Calculated properties

Calculations on Ir$_3$Fe (space group P4/mmm) with LDA (VWN) yield a magnetic moment of 0.00 Bohr magnetons per atom.

With MS-PBEl, we obtain for Zn$_3$Fe$_2$ (space group P-3m1) a magnetic moment of 0.95 Bohr magnetons per atom.